## an extra Sr atom in amorphous Al2O3, charge +2, mean over cells' lowest sites
r2SCAN meta-GGA results
remark: this method missed its lab check; a learned potential made the glass
distance from Sr to its nearest atom: 2.35 Å

## excess Sr atom dissolved in fluorosilicate glass (SiOF) at 7% F, charge +1, mean over cells' lowest sites
r2SCAN meta-GGA results
remark: this method missed its lab check; the glass is a bond-switching model
distance from Sr to its nearest atom: 2.59 Å